Calculations on H-decorated O vacancy near the interface of amorphous HfO₂ on amorphous Al₂O₃ (at a depth of 1.9 Å in amorphous HfO₂ from interface 1) with HSE06 (remark: one site in one model; the defect moves or rebonds away from this site; a lower structure may be missing; the passivant doesn't stay bonded at the defect; a nearby site is lower; a lower state of another sort isn't counted; includes a wider rearrangement of the stack; not checked against measurements) yield a DFT reaction energy of passivation against H₂ molecules, EF at mid-gap in amorphous HfO₂ (negative values exothermic) of 1.13 eV.
Calculations on an O vacancy with added H near the interface of Si4O5N2 on Si(001) (0.6 Å into the amorphous Si4O5N2 from interface 1) with HSE06 (remark: one site in one model; not checked against measurements) yield a passivation energy relative to H₂ molecules (negative if exothermic) with the Fermi level at Si midgap of -0.79 eV.
With HISS, we obtain for N on Si's site with added H near the interface of Si3N4 on Si(001) (4.3 Å into the Si from interface 1) (remark: one site in one model; the passivant doesn't stay bonded at the defect; not checked against measurements) a passivation energy relative to H₂ molecules (negative if exothermic) with the Fermi level at Si midgap of -0.22 eV.
Calculations on Pt_Si with additional H near the SiO₂/Si(001) interface of model 3 (3.4 Å from interface 1 on the Si side) with HISS (remark: one site in one model; not checked against measurements) yield a passivation energy relative to H₂ molecules (negative if exothermic) with the Fermi level at Si midgap of -0.09 eV.
With HSE06, we obtain for a near-interface V_P-H defect in a pseudomorphic In₀.₅Ga₀.₅As/InP(001) heterostructure (within InP, 2.3 Å from interface no. 1) (remark: one site in one model; not checked against measurements) a passivation energy ΔE_pass w.r.t. molecular H₂ at EF − E_VBM = Eg/2 in In₀.₅Ga₀.₅As (< 0 if exothermic) of 0.16 eV.
Calculations on a Si vacancy containing 2 extra H near the interface of an amorphous SiO₂ film on amorphous InGaZnO₄ (at a depth of 1.8 Å in amorphous SiO₂ from interface 1) with r2SCAN (remark: one site in one model; includes a wider rearrangement of the stack; not checked against measurements) yield a DFT reaction energy of passivation against H₂ molecules, EF at mid-gap in amorphous InGaZnO₄ (negative values exothermic) of -4.36 eV.
With HSE06, we obtain for a nitrogen dangling bond with two Si neighbours and one Al neighbour plus an added H atom, near the interface of Si₃N₄ grown on the polar faces of Al₀.₂₅Ga₀.₇₅N (1.1 Å inside a-Si₃N₄, from interface 1, the metal face (0001) of Al₀.₂₅Ga₀.₇₅N against Si₃N₄) (remark: one site in one model; a lower structure may be missing; not checked against measurements) a passivation energy ΔE_pass w.r.t. molecular H₂ at EF − E_VBM = Eg/2 in Al₀.₂₅Ga₀.₇₅N (< 0 if exothermic) of -1.48 eV.
Calculations on N_O with added H near the a-Al₂O₃/a-In₃GaZn₂O₈ interface (at a depth of 2.4 Å in amorphous In₃GaZn₂O₈ from interface 1) with HISS (remark: one site in one model; includes a wider rearrangement of the stack; its depth differs with its charge; the passivant doesn't stay bonded at the defect; not checked against measurements) yield a DFT reaction energy of passivation against H₂ molecules, EF at mid-gap in amorphous In₃GaZn₂O₈ (negative values exothermic) of -0.93 eV.
With HISS, we obtain for a missing oxygen atom with 2 added hydrogen atoms near the interface of HfO₂/SiO₂ on Si₀.₇₅Ge₀.₂₅(001) strained to the lattice of Si (on the amorphous SiO₂ side, 0.9 Å from interface 1 between SiO₂ and the top (001) face of Si₀.₇₅Ge₀.₂₅) (remark: one site in one model; not checked against measurements) a passivation energy ΔE_pass w.r.t. molecular H₂ at EF − E_VBM = Eg/2 in Si₀.₇₅Ge₀.₂₅ (< 0 if exothermic) of -1.47 eV.
With HSE06, we obtain for the H-decorated V_N near the interface between SiO₂ and GaN(11̄00) (within GaN, 0.5 Å from interface no. 1) (remark: one site in one model; the defect moves or rebonds away from this site; includes a wider rearrangement of the stack; its depth differs with its charge; not checked against measurements) a passivation energy ΔE_pass w.r.t. molecular H₂ at EF − E_VBM = Eg/2 in GaN (< 0 if exothermic) of -0.37 eV.
With HSE06, we obtain for an O vacancy with added 2 H near the interface of orthorhombic Hf0.5Zr0.5O2(100) on amorphous SiO2 (0.6 Å into the amorphous SiO2 from interface 1) (remark: one site in one model; includes a wider rearrangement of the stack; the passivant doesn't stay bonded at the defect; not checked against measurements) a passivation ΔE (exothermic negative) for atom exchange with H₂ molecules, Fermi level at mid-gap in orthorhombic Hf₀.₅Zr₀.₅O₂ of -0.45 eV.
With r2SCAN, we obtain for a C dangling bond (backed by three C) with added H near the interface of SiO2 on diamond(111) (0.9 Å into the diamond from interface 1) (remark: one site in one model; a lower structure may be missing; not checked against measurements) a passivation reaction energy (negative if exothermic) exchanging atoms with H2 molecules (Fermi level at mid-gap of diamond) of -2.14 eV.